First-principles data

When Ga$_3$Mg$_2$Pd (space group P6$_3$/mmc) is calculated with PET-OMat-S (machine-learned potential), the lowest optical-branch frequency at the BZ center (negative for an imaginary mode) is -38.80 1/cm.
We ran DFT-PBEsol on AsIn$_4$P$_2$Sb (space group P3m1) and found that its lowest optical-branch frequency at the BZ center (negative for an imaginary mode) is 29.32 1/cm.
We ran MACE-MPA-0 (machine-learned potential) on AlHf$_4$P (space group I422) and found that its lowest optical-branch frequency at the BZ center (negative for an imaginary mode) is 69.83 1/cm.
We ran rVV10 on Cl$_2$Lu$_2$Pb (space group R$\bar{3}$m) and found that its lowest optical-branch frequency at the BZ center (negative for an imaginary mode) is 65.26 1/cm.
When AlAu$_2$MgZn (space group P3m1) is calculated with PET-OMat-S (machine-learned potential), the lowest optical-branch frequency at the BZ center (negative for an imaginary mode) is 61.92 1/cm.
When InSTi$_2$ (space group R3m) is calculated with PET-OMAD-S (machine-learned potential), the lowest optical-branch frequency at the BZ center (negative for an imaginary mode) is 91.10 1/cm.
We ran DFT-PBEsol on Ag$_2$CaF$_8$Zn (space group C2/m) and found that its lowest optical-branch frequency at the BZ center (negative for an imaginary mode) is 49.76 1/cm.
We ran MACE-MPA-0 (machine-learned potential) on GaIn$_2$Te$_3$ (space group C2/m) and found that its lowest optical-branch frequency at the BZ center (negative for an imaginary mode) is 35.60 1/cm.
When Cu$_3$Ga$_2$Hf$_2$Ni (space group P3m1) is calculated with MACE-MPA-0 (machine-learned potential), the lowest optical-branch frequency at the BZ center (negative for an imaginary mode) is 83.49 1/cm.
When AuCuPdSn$_2$ (space group P3m1) is calculated with MACE-MPA-0 (machine-learned potential), the lowest optical-branch frequency at the BZ center (negative for an imaginary mode) is 49.14 1/cm.
When Ag$_7$Pd$_5$ (space group C2/m) is calculated with EAM (force field), the lowest optical-branch frequency at the BZ center (negative for an imaginary mode) is 48.90 1/cm.
When Ga$_2$NTi$_3$ (space group P4$_1$32) is calculated with PET-MAD-S 1.6 (machine-learned potential), the lowest optical-branch frequency at the BZ center (negative for an imaginary mode) is 97.08 1/cm.